DFT results

Calculations on monoclinic AgSO$_3$ (No. 11) with SevenNet-0 (machine-learned potential) (remark: doubtful: it relaxed to a cell whose proportions differ from the given one's by over 8%) yield a lowest q = 0 optical phonon frequency ν$_{opt}$ (minus sign if imaginary) of -470.7 cm^-1.
Calculations on monoclinic HfGe$_2$SSe$_5$ (No. 8) with r²SCAN+D3(BJ) yield a volume per atom of 24 Å3/atom.